r2SCAN with HSE06's shift predicts that amorphous B45Si30Y25 oxide (remark: a learned potential made the glass) has a calculated Tauc gap of 6.65 eV and a n (λ = 633 nm) of 1.611.

r2SCAN+rVV10 predicts that amorphous bismuth tantalum hafnium oxide (Bi0.39Ta0.33Hf0.28O1.97) (remark: a learned potential made the glass) has a mass density of 8.734 g/cc, a Young's modulus (Y) of 88.2 GPa, an average cation coordination number of 5.91, an average nearest-neighbor bond length of 2.153 angstrom and a formation energy relative to the pure elements of -2.68 eV atom⁻¹.

r2SCAN+rVV10 gives amorphous SiYON (28.5 at.% Si, 9 at.% Y, 46.9 at.% O and 15.6 at.% N) (remark: a learned potential made the glass) a mass density of 3.264 g/cc, a Young's modulus (Y) of 110 GPa, an average cation coordination number of 4.53, an average nearest-neighbor bond length of 1.886 angstrom and a formation energy relative to the pure elements of -2.65 eV atom⁻¹.

r2SCAN+rVV10 predicts that amorphous silicon potassium zirconium oxide (Si0.74K0.2Zr0.06O1.7) (remark: a learned potential made the glass) has a mass density of 2.378 g/cc, a Young's modulus (Y) of 48.1 GPa, an average cation coordination number of 4.69, an average nearest-neighbor bond length of 2.049 angstrom and a formation energy relative to the pure elements of -2.94 eV atom⁻¹.